Task: estimate the r2SCAN+rVV10//rev-vdW-DF2 result for B–O bond cleavage in adsorbed BO on W(110), leaving B* and O* (remark: not checked against measurements).
Answer: reaction energy (each species adsorbed separately) -0.58 eV